defect chalcopyrite Al2ZnTe4 was studied in LDA, where its relative energy vs. the P-42m polymorph equals -4.88 meV/atom.